Q: What does r²SCAN give for delafossite CuGaO2 (R-3m)?
A: The relative total energy ΔE of the chalcopyrite structure is 177 meV per atom.

Task: estimate the r²SCAN result for 3R-AgInO<sub>2</sub>.
Answer: relative total energy ΔE of the chalcopyrite structure 240 meV per atom

Q: What does r²SCAN give for lanthanum silver oxide (LaAgO<sub>2</sub>) (R-3m)?
A: The relative total energy ΔE of the chalcopyrite structure is 280 meV per atom.

Task: estimate the r²SCAN result for KScTe2 (R-3m).
Answer: relative total energy ΔE of the chalcopyrite structure 187 meV per atom

Task: estimate the r²SCAN result for sodium titanium selenide (NaTiSe<sub>2</sub>) (R-3m).
Answer: relative total energy ΔE of the chalcopyrite structure 198 meV per atom

Task: estimate the r²SCAN result for delafossite CuInO<sub>2</sub>.
Answer: relative total energy ΔE of the chalcopyrite structure 285 meV per atom